[r²SCAN] Hf at the fcc Cu Σ5 (210)[001] symmetric tilt GB, 0.86 nm² per solute atom (remark: not checked against measurements): E_seg^FS (substitutional site in bulk Cu → most stable site on either fracture surface, negative = bound) = -0.36 eV